Simulation summary

| compound | symmetry | measured | theory | remark | ΔH$_{f}$ [eV/atom] |
|---|---|---|---|---|---|
| HfAs | Cmcm | - | PET-MAD-S 1.6 (machine-learned potential) | - | -1.04 |
| VPtSSe$_{3}$ | Cm | - | LDA | doubtful: it includes the strain energy of another functional's geometry | -0.52 |
| Ca$_{2}$RuZn$_{6}$ | P$\bar{3}$m1 | - | HSE06 | doubtful: it includes the strain energy of another functional's geometry | -0.18 |
| Pt6Ge3Si | Amm2 | - | PET-OMat-S (machine-learned potential) | - | -0.50 |
| MnFe$_{5}$CoGe | Pm | - | MACE-MPA-0 (machine-learned potential) | - | -0.02 |
| Sc$_{2}$GaF$_{9}$ | P$\bar{3}$m1 | - | LDA | doubtful: it includes the strain energy of another functional's geometry | -3.71 |
| Ba2PbBr3I3 | P-62m | - | PBEsol | - | -1.79 |
| Co$_{21}$B$_{6}$Sn$_{2}$ | Fm$\bar{3}$m | - | PBEsol | - | -0.22 |
| Sr5Sn2 | C2/c | - | PBEsol | - | -0.51 |
| KAlS$_{2}$ | C2/c | - | PBEsol | - | -1.29 |
| K$_{2}$Ag$_{2}$GeS$_{4}$ | Fddd | - | r2SCAN+D3(BJ)+SOC | doubtful: it includes the strain energy of another functional's geometry | -0.85 |
| BaSiF$_{6}$ | R$\bar{3}$m | formation enthalpy -2952 kJ/mol | r2SCAN+SOC | doubtful: it includes the strain energy of another functional's geometry | -3.84 |
| Ca$_{3}$NiIn$_{3}$Ge$_{2}$ | P$\bar{6}$2m | - | LDA | doubtful: it includes the strain energy of another functional's geometry | -0.54 |
| Cd$_{4}$Te$_{3}$Se | Cm | - | PBEsol | - | -0.41 |
| CoPtCu$_{4}$ | P$\bar{3}$m1 | - | BEEF-vdW | doubtful: it includes the strain energy of another functional's geometry | 0.05 |
| Cd$_{4}$HgSeTe$_{4}$ | P1 | - | LDA | doubtful: it includes the strain energy of another functional's geometry | -0.32 |